First-principles data

1. SrLu2O2F4 [Pm]: r2SCAN+rVV10 magnetic moment 0.00 μ_B/atom
2. KCaF3 [Pm-3m]: vdW-DF-cx magnetic moment 0.00 μ_B/atom
3. Cu2F6K [I41md, #109]: r2SCAN magnetic moment 0.00 μ_B/atom
4. EuK4MgTe4 [I222, #23]: PBE magnetic moment 0.70 μ_B/atom